With r2SCAN meta-GGA, we obtain for the (010) BMn surface (Cmcm) a r2SCAN-calculated energy of nondissociative adsorption of H2O of -0.43 eV.
With r2SCAN meta-GGA, we obtain for the (10-14) As3NaZn4 surface (R-3m) a r2SCAN-calculated energy of nondissociative adsorption of H2O of -0.59 eV.
Calculations on the (131) surface of Ta7Nb5 (Cmmm) with r2SCAN meta-GGA yield a r2SCAN-calculated energy of nondissociative adsorption of H2O of -0.99 eV.
Calculations on the (001) B3Mn5 surface (I4/mcm) with r2SCAN meta-GGA yield a r2SCAN-calculated energy of nondissociative adsorption of H2O of -0.71 eV.
Calculations on the (11-20) Cu2SnZr surface (P63/mmc) with r2SCAN meta-GGA yield a r2SCAN-calculated energy of nondissociative adsorption of H2O of -1.14 eV.
Calculations on the (111) surface of TaW3B4 (Pmm2) with r2SCAN meta-GGA yield a r2SCAN-calculated energy of nondissociative adsorption of H2O of -0.98 eV.
Calculations on the (20-1) surface of Sc3CoGa3 (C2/m) with r2SCAN meta-GGA yield a r2SCAN-calculated energy of nondissociative adsorption of H2O of -0.98 eV.
With r2SCAN meta-GGA, we obtain for the (112) D022 Al3Hf surface (I4/mmm) a r2SCAN-calculated energy of nondissociative adsorption of H2O of -0.86 eV.
Calculations on the (110) B2 CoHf surface (Pm-3m) with r2SCAN meta-GGA yield a r2SCAN-calculated energy of nondissociative adsorption of H2O of -0.95 eV.
Calculations on the (211) Ge3Y4 surface (I-43d) with r2SCAN meta-GGA yield a r2SCAN-calculated energy of nondissociative adsorption of H2O of -1.17 eV.
With r2SCAN meta-GGA, we obtain for the (001) Al3Ir4Li surface (I4/mmm) a r2SCAN-calculated energy of nondissociative adsorption of H2O of -0.40 eV.
With r2SCAN meta-GGA, we obtain for the (110) CuAl2-type FeSn2 surface a r2SCAN-calculated energy of nondissociative adsorption of H2O of -0.22 eV.